When gaseous PbOCl (name: chlorooxolead) is calculated with PBE0-D3(BJ)//ωB97X-D3(BJ) (remark: not checked against measurements), the first vertical ionization energy is 10.13 eV, the AIE (cation rearranges) is 8.41 eV, the vertical first electron affinity is 2.44 eV, the EA_ad is 2.89 eV and the vertical photodetachment energy of the anion is 3.31 eV.

We ran scalar-relativistic r2SCAN on the isolated neutral Ge–Ba diatomic system (minimum-energy electronic state among those found) and found that its highest occupied molecular orbital energy at a separation of 0.7 Å is -3.87 eV, its highest occupied molecular orbital energy at a separation of 0.8 Å is -3.66 eV, its highest occupied molecular orbital energy at a separation of 0.9 Å is -3.77 eV, its highest occupied molecular orbital energy at a separation of 1 Å is -3.91 eV, its highest occupied molecular orbital energy at a separation of 1.1 Å is -3.99 eV and its highest occupied molecular orbital energy at a separation of 1.2 Å is -4.01 eV.

We ran r2SCAN on an O atom (bonded to 1 Ga and 2 Zn; 3.82 Å from the defect) at an O vacancy (charge +2; the missing O was bonded to 2 In, 1 Ga and 1 Zn; nearest metals Zn at 1.9 Å, Ga at 2.0 Å, In at 2.3 Å, In at 3.1 Å and In at 3.6 Å) in low-density amorphous structure of InGaZnO$_{4}$ at 5.24 grams per cubic centimetre (remark: not checked against measurements; a learned potential made the glass; includes a lasting rearrangement of the glass; without the cell's charged background, about 0.2 eV higher per unit of positive charge; with the core hole its sign may differ) and found that its ΔE$_{B}$(O 1s, initial state) with respect to the pristine-film O average is 0.35 eV and its initial-state contribution to the O 1s binding energy shift, referenced to the same atom with no defect present is 0.36 eV.

We ran transition-state theory on HSE06-D3(BJ)//r2SCAN+rVV10 on MoO2Br2 adsorbed on a full inhibitor layer of (dimethylamino)trimethylsilane (bound by SiMe3(NMe2) + H* → SiC3H9* + C2H7N; 2.7 per nm²), less one molecule per cell, on amorphous Al2O3 with 7.2 OH per nm² (1.11 nm² cell, gas at 10 Pa) (remark: not checked against measurements; one patch of a glass that a learned potential made; the slab has a lower form; with estimated vibrations) and found that its log10(equilibrium coverage) of the molecularly adsorbed species at 400 °C, as a fraction of sites and with reactions neglected is -1.3.

When the anatase polymorph of TiO$_{2}$ with 4 In and 4 Sb incorporated substitutionally at Ti sites for every 8 formula units (most stable of the configurations tested, unstressed I$\bar{4}$m2 structure) is calculated with r2SCAN+rVV10 (remark: not checked against measurements), the average Sb bond length is 1.987 angstrom, the shortest Sb–ligand distance is 1.958 angstrom, the effective coordination number (ECoN) of Sb is 6, the largest deviation of Sb from its ideal lattice site is 0.00 angstrom, the average In bond length is 2.131 angstrom and the shortest In–ligand distance is 2.089 angstrom.

We ran HSE06-D3(BJ)//r2SCAN+rVV10 on the etch step (*Ge)(*Si)(*SiH)SiH + HCl(g) → (*Ge)(*Si)SiHCl + *SiH2 (HCl breaking the Si-Si dimer bond; Ge in place of one of the site's Si neighbours) on dimer-reconstructed Si(100)-(2×1) surface with each dimer atom capped by one H (in-plane supercell area: 1.18 nm2) (remark: not checked against measurements) and found that its reactant adsorption energy before reaction (negative means binding) is -0.18 eV and its reaction energy relative to the separated reactants is -0.95 eV.

We ran DD-r2SCAN on the C$_{i}$ defect in monoclinic Ga$_{2}$O$_{3}$ (total magnetic moment 0 μB for q = +2 and 1 μB for q = +1) (remark: one charge is never the lowest (negative U); the host also self-traps holes; such barriers missed their lab check, and real ones can be far lower) and found that its height of the crossing point above the initial-state minimum in the configuration coordinate diagram, hole capture at q = +1 is 1.54 eV.

When the reaction CHCCHC* + O* → CCHCC* + OH* on the Co(0001) surface is calculated with rev-vdW-DF2, the C–H distance in the transition state, breaking bond is 1.43 angstrom, the d$_{TS}$(H-O), forming bond is 1.25 angstrom, the imaginary frequency of the transition state (magnitude, rigid slab) is 1630 cm⁻¹, the Q$_{ads}$^TS (Bader, net) is -1.88 e and the ZPE correction to E$_{a}$,fwd is -0.15 eV.

We ran HSE06//r2SCAN+rVV10 on the reaction Cl(g) → Cl(surface) on Cl/β-Si$_{3}$N$_{4}$(10$\bar{1}$0) (9.1 adatoms per nm² on the initially bare surface) (in-plane supercell area: 1.32 nm2) (remark: not checked against measurements; a rebuilt layer, which a real surface needn't reach) and found that its avg. reaction energy, zero to current coverage is -2.81 eV.

We ran r2SCAN on an O vacancy near the interface of amorphous Al2O3 on amorphous SiO2 (1.2 Å into the amorphous Al2O3 from interface 2, at a site bonded to 2 Al) (remark: one site in one model; shallow levels aren't counted; includes a wider rearrangement of the stack; a lower structure may be missing) and found that its stable charge state at the a-Al$_{2}$O$_{3}$ VBM is 2 e and its q at E$_{F}$ = E$_{CBM}$ of amorphous Al$_{2}$O$_{3}$ is 0.00 e.

We ran transition-state theory on r2SCAN+rVV10 on one CO2 molecule in amorphous SiO2 of ordinary density, built by bond switching (at one cell's bottleneck, in a ring of 7 Si and 7 O atoms, centred 2.04 Å from the nearest atom of the undisturbed glass, closest contact C to O 2.38 Å) (remark: not checked against measurements; the glass is a bond-switching model; may hold only below about 10^4 Pa; uncertain by an order of magnitude or more; a real film may be far more permeable) and found that its log10(P in mol/m/s/Pa) for the given cell, dilute-gas regime, 25 °C is -31.8.

When pyrite-type RhTe$_{2}$ (DFT-r2SCAN optimised crystal structure) is calculated with PBEsol + Boltzmann transport with a constant mean free path (remark: the same calculation in r2SCAN missed its lab check), the apparent carrier conc. n$_{Hall}$ at 295 K (from magnitude of avg. R$_{H}$) is 3.36 ×10²² cm⁻³ and the Hall mobility per nm of mean free path at 295 K is 1.27 cm2/V·s.